Computed values

According to r2SCAN, Ca2HfTiP4 [P2/m] has a density of states at the Fermi level with spin-orbit coupling of 0.15 per eV per atom and an atomisation energy per atom including spin-orbit effects of 4.89 eV atom⁻¹.
According to r2SCAN, URuSb [P-62m] has a crystal density of 12.1 g cm⁻³.